Calculations on zirconium on the tantalum site in ordered Ta0.5Nb0.5W (No. 216) (dopant: Zr, 25%) with optB88-vdW yield a near-Fermi-level density of states (DOS, window half-width ≈ 0.4 eV) of 0.812 states/eV per atom. With HSE, we obtain for a (11-20)-oriented surface of Ni2PtCoSi5 (No. 156) (film thickness 5.6 Å) a calculated VBM–CBM gap of 0.00 eV. Calculations on ordered Sc2S0.5Te2.5 (No. 12) with PET-OMAD-S (machine-learned potential) yield a heat of formation of -1.29 eV per atom. Calculations on ZrHfLaKO6 (No. 8) with GGA-PBEsol yield a mh* (harmonic average over directions) of 2.067 m₀ and a highest phonon frequency at q = 0 for the cell used in the calculation of 765.9 cm^-1. With r²SCAN, we obtain for W substituting for Hf in HfO2 (P42/nmc) (25% W) a net magnetic moment of the simulation cell (spin only) of 2 μB and a maximum local spin moment of 1.105 μB. Calculations on the neutral cadmium vacancy (site 4 of 5) in ordered Cd0.625Hg0.375Se0.75Te0.25 (No. 1) (32-atom host supercell, chemical potentials taken from the elemental phases) with MACE-MPA-0 (machine-learned potential) yield an energy of formation of 1.77 eV. Calculations on a neutral O vacancy (site 3 of 4) in Hf2TaNbO8 (Cmm2) (24-atom cell, from the pure elements) with HSE (remark: doubtful: it includes the strain energy of another functional's geometry) yield an energy of formation of 5.57 eV. With MACE-MPA-0 (machine-learned potential), we obtain for a neutral Te-on-As antisite (site 2 of 2) in La6BiAs3Te2 (P-1) (36-atom cell, from the pure elements) an energy of formation of 0.05 eV. Calculations on a (10-11)-oriented surface of barium silicide (No. 191) (film thickness 8.7 Å) with r2SCAN+SOC (remark: doubtful: the reference from which the result counts may be unsound) yield an E_surf of 0.40 J/m². With HISS, we obtain for a (110)-oriented surface of Al5Cu4Rh (No. 83) (film thickness 13.9 Å) (remark: doubtful) a near-Fermi-level density of states (DOS, window half-width ≈ 0.2 eV) of 0.234 states/eV per atom. With r2SCAN+rVV10, we obtain for Ga substituting for Ta in α-Ta2C (P-3m1) (1 in 18) (remark: doubtful: it includes the strain energy of another functional's geometry) a substitutional energy of 2.83 eV. With r2SCAN+SOC, we obtain for a neutral iridium antisite on the platinum site (site 2 of 3) in Pt3IrGe4 (No. 6) (32-atom host supercell, chemical potentials taken from the elemental phases) (remark: doubtful: it includes the strain energy of another functional's geometry) an energy of formation of 0.09 eV.